Simulation summary

formula, system, method, remark, minimum adsorbate–surface N–Al distance [Å], d_max(Al-N) within the adsorbate [Å], d_max(C-N) within the adsorbate [Å]
Al(N(CH3)2)3 adsorbed on Al/Sc-terminated Al3Sc(111) precovered with 5.4 I per nm², periodic surface cell of 2.03 square nanometres, rev-vdW-DF2, the surface itself rearranges, 2.07, 1.93, 1.49